Simulation summary

* MnFeInGa (Pmmm), -3% biaxial strain in the (010) plane: DFT (LDA) net magnetization 1.36 μB/atom
* EuCuGe3 (I4mm): HSE12s net magnetization 1.40 μB/atom
* BaNiZnCl6 (P312): r2SCAN+rVV10 net magnetization 0.22 μB/atom
* tetragonal manganese mononitride: AM05 net magnetization 0.00 μB/atom
* Sn3VS7Te (P3m1), keeping the Sn3ZrS7Te lattice: r2SCAN+D3(BJ) net magnetization 0.10 μB/atom
* Co5Al4Ge (P4/mmm), -0.5% uniaxial strain along [001]: DFT (r2SCAN) net magnetization 0.16 μB/atom
* CoBi2O6 (P-31m): HLE17 net magnetization 0.33 μB/atom
* Fe2CoPt2Ni (P4mm): DFT (r2SCAN) net magnetization 1.61 μB/atom
* Cr3N (P-6m2): WC net magnetization 0.19 μB/atom
* ScZrNi2 (Fm-3m), keeping the ScZrRu2 lattice: DFT (r2SCAN) net magnetization 0.00 μB/atom
* Sr2Mn2OTe2F2 (I4/mmm), under uniaxial strain of -1.5% in the [110] direction: EV93 net magnetization 0.00 μB/atom
* Nb2Fe (P-3m1), on the lattice of Nb2Ru: vdW-DF-cx+SOC net magnetization 0.25 μB/atom